Simulation summary

Within DFT-PBEsol, Al2AsSb in No. 115 (under biaxial strain of +1% in the (001) plane) is found to have a shear sound speed (polycrystalline) of 2.896 km/s and a Debye temperature from elastic constants of 322.9 K.